Crystal & Case & Functional & Remark & Result \\
\hline
HfO$_2$:Mg (Pca2₁, 6.25% cation-site substitution, 3.12% of O sites vacant for charge balance) & (001) film, -2% epitaxial strain, one Hf$_{30}$Mg$_2$O$_{62}$ SQS supercell & r2SCAN+rVV10 & - & average Bader charge per Mg atom 1.76 e; average Bader charge per Hf atom 2.72 e; average Bader charge per O atom -1.37 e \\
ZrO$_2$:Mg (Pca2₁, 6.25% cation-site substitution, 3.12% of O sites vacant for charge balance) & in-plane lattice fixed to the polar phase's (001) plane at 0% biaxial strain, most stable orientation of this phase, one Zr$_{30}$Mg$_2$O$_{62}$ special quasirandom structure & r2SCAN+rVV10 & the best-oriented polar phase is strongly distorted & average Bader charge per Mg atom 1.76 e; average Bader charge per Zr atom 2.68 e; average Bader charge per O atom -1.36 e \\